1. N4 Si3 in #176, at 20 GPa, initial structure P63: vdW-DF (remark: doubtful: it includes the strain energy of another functional's geometry) relative enthalpy ΔH vs. the I-43d polymorph 13.89 meV/atom